First-principles data

Ge<sub>6</sub>SiC [P3m1, no. 156], +0.75% equibiaxial strain in (0001) / PET-OMAD-S (machine-learned potential) (remark: without LO-TO splitting) / highest phonon wavenumber at q = 0 (without LO–TO splitting): 613 cm^-1
InGa<sub>4</sub>P<sub>5</sub> [Imm2, no. 44] / PBEsol / m<sub>h</sub>* (harmonic average over directions): 0.219 m_0 / G<sub>Hill</sub>: 47.60 GPa / polycrystalline Young's modulus (Hill): 119.2 GPa / ν<sub>VRH</sub>: 0.253 / Vickers hardness H<sub>V</sub> from an empirical formula: 7.187 GPa
Al5N2AsSb2 [R3m] / v2-sregTM / DOS within ~0.2 eV of E<sub>F</sub>: 0.299 states/eV per atom
Sc<sub>2</sub>AlN<sub>3</sub> [P-3m1, no. 164], -1.5% equibiaxial strain in (0001) / r2SCAN / calculated energy band gap: 0.78 eV
YPdAg<sub>4</sub> [F-43m, no. 216], at the lattice parameters of CaPdAg<sub>4</sub> / r2SCAN / average nearest-neighbour interatomic distance: 2.880 Å / mean distance between the yttrium site and the 16 closest atoms: 3.239 Å
Ca3ZnV2O8 [R-3m] / PET-OMat-S (machine-learned potential) / maximum phonon frequency at Γ (simulation cell): 673.0 cm^-1
InAl<sub>3</sub>P<sub>2</sub>Sb<sub>2</sub> [Cm, no. 8], shear strain of +1.5% between the [010] and [001] directions / r2SCAN / lowest optical-branch frequency at the BZ center (negative for an imaginary mode): 49.19 cm^-1
Ba<sub>3</sub>Sc<sub>2</sub>O<sub>7</sub> [I4/mmm, no. 139] / HSE06 / V/N: 15.7 A^3/atom